Computed values

Formula	Symmetry	Case	Theory	Volume [Å³/atom]
WNiAl3 intermetallic	I4mm	pressure: 2.5 GPa	SevenNet-l3i5 (machine-learned potential)	13.7